Calculated properties

Calculations on ScFeGa5 (P4/mmm) with r²SCAN yield an energy of the cheapest swap of two unlike atoms of 1.82 eV.
With r²SCAN, we obtain for Co3B (Pnma) (remark: another defect is cheaper) an energy of the cheapest swap of two unlike atoms of 2.30 eV.
Calculations on Pd4Fe (P4/mmm) (elements: metals) with r²SCAN yield an energy of the cheapest swap of two unlike atoms of -0.05 eV.
Calculations on Sc4Al3C6 (P63/mmc) with r²SCAN yield an energy of the cheapest swap of two unlike atoms of 2.23 eV.